| formula | case | functional | remark | result |
|---|---|---|---|---|
| a-SiO2 with 4.1 F/nm² | reaction MoOCl4 → MoOCl3* + Cl*, at a gas pressure of 10 Pa, in a 1.45 nm² simulation cell | transition-state theory on r2SCAN+rVV10 | this method missed its lab check on sticking probabilities; one patch of a glass that a learned potential made; the slab has a lower form; with estimated vibrations | base-10 logarithm of the Arrhenius A factor for reaction from the adsorbed precursor state in s⁻¹ at 250 °C 12.1; log10 of the surface reaction rate constant relative to the adsorbed state, k in s⁻¹, T = 250 °C -13.8 |
| bare TiN(100) slab | reaction Ru(EtCp)(NC4H4) → Ru(NC4H4)* + EtCp* (Ru(EtCp)(NC4H4) = (ethylcyclopentadienyl)(pyrrolyl)ruthenium), 1.16 nm² surface unit cell | r2SCAN+rVV10 | this method missed its lab check on barriers; a lower, reacted state exists; crowded by its periodic images | activation energy from the adsorbed state 1.66 eV |
| clean Cu(111) | reaction [C2H3O2]* + CoCp(CO)2 → [C2H3O2]Co(C5H5)(CO)* + CO (CoCp(CO)2 = dicarbonyl(cyclopentadienyl)cobalt) at a full inhibitor layer of acetic acid (bound by AcOH → C2H3O2* + ½ H2; 6.7 per nm²), at a gas pressure of 10 Pa, in a 1.48 nm² simulation cell | transition-state theory on r2SCAN+rVV10 | not checked against measurements; its electronic state is in doubt; with estimated vibrations | Arrhenius activation energy at 250 °C, relative to the adsorbed state 1.67 eV; base-10 logarithm of the Arrhenius A factor for reaction from the adsorbed precursor state in s⁻¹ at 250 °C 12.6; log10 of the surface reaction rate constant relative to the adsorbed state, k in s⁻¹, T = 250 °C -3.5; log10(k_rev/s⁻¹) at 250 °C 12.6; log10 of the probability of reaction per gas-surface collision at 250 °C -17.5 |
| amorphous HfO2 surface with an OH density of 6.7 nm⁻² | reaction [C6H6N]* + Hf(OiPr)4 → OiPr* + [C6H6N]Hf(OiPr)3 (Hf(OiPr)4 = tetraisopropoxohafnium) at a full inhibitor layer of aniline (bound by aniline + OH* → C6H6N* + H2O; 4.2 per nm²), 1.19 nm² surface unit cell | r2SCAN+rVV10 | not checked against measurements; one patch of a glass that a learned potential made | reaction energy with the products still adsorbed, referenced to the separated reactants -0.39 eV |
| bare W(110) | reaction C8H20NSi* → CH2* + C7H18NSi* at a full inhibitor layer of (tert-butyl)(dimethylamino)dimethylsilane (bound by SiMe2(tBu)(NMe2) → SiC8H20N* + ½ H2; 2.0 per nm²), 1.48 nm² cell | transition-state theory on rev-vdW-DF2//r2SCAN+rVV10 | r2SCAN+rVV10 missed its lab check on layers' densities and losses; the products may lie far above their lowest places; with estimated vibrations | log10(k_rev/s⁻¹) at 250 °C 8.2 |
| Ru(0001) with O adatoms occupying 25% of the hcp hollow sites in a (2×2) array | HfCl4 adsorbed on a full inhibitor layer of aniline (bound by aniline → C6H6N* + ½ H2; 4.0 per nm²), less one molecule per cell,, 1.76 nm² surface unit cell | optB88-vdW//r2SCAN+rVV10 | not checked against measurements | molecular adsorption energy (negative if bound) -2.05 eV |
| Si(100)-(2×1), with one Cl on each dimer atom | reaction Cl* + Hf(NEtMe)4 → NEtMe* + HfCl(NEtMe)3 (Hf(NEtMe)4 = tetrakis(ethylmethylamido)hafnium), 1.18 nm² cell, gas at 10 Pa | transition-state theory on r2SCAN+rVV10 | this method missed its lab check on sticking probabilities; a lower path may exist; an electron probably moves on adsorption; crowded by its periodic images | Arrhenius activation energy at 250 °C, relative to the adsorbed state 1.37 eV; base-10 logarithm of the Arrhenius A factor for reaction from the adsorbed precursor state in s⁻¹ at 250 °C 10.4; log10 of the surface reaction rate constant relative to the adsorbed state, k in s⁻¹, T = 250 °C -2.8 |
| amorphous Al2O3 with 7.2 OH per nm² | reaction O-H* + WF6 → O-WF5* + HF at a full inhibitor layer of (dimethylamino)trimethylsilane (bound by SiMe3(NMe2) + H* → SiC3H9* + C2H7N; 2.7 per nm²), 1.11 nm² cell, gas at 10 Pa | transition-state theory on HSE06-D3(BJ)//r2SCAN+rVV10 | not checked against measurements; one patch of a glass that a learned potential made; the slab has a lower form; with estimated vibrations | log10 of the surface reaction rate constant relative to the adsorbed state, k in s⁻¹, T = 400 °C -0.8 |